First-principles data

According to DFT (r2SCAN), Ru diffusion along the coincidence interface of Mo(001) with TiN(001) (matched at 8:9 surface cells, rotated by 45°, TiN strained by -0.7% and -0.7%) (remark: this method missed its lab check; an idealized interface) has a substitutional Ru energy relative to the most stable Ru site there of 0.00 eV, a relative energy of the substitutional Ru–vacancy pair on Mo sites, referenced to the most stable Ru state there of 0.72 eV and a relative stability of the Ru interstitial/interstitialcy (energy above the lowest-energy Ru state there) of 2.50 eV. According to DFT (r2SCAN), Ru diffusion in fcc Ir along the Σ3 (111) symmetric tilt grain boundary with tilt axis [1-10] (remark: this method missed its lab check) has a substitutional Ru energy relative to the most stable Ru site there of 0.00 eV and a relative energy of the substitutional Ru–vacancy pair on Ir sites, referenced to the most stable Ru state there of 1.33 eV.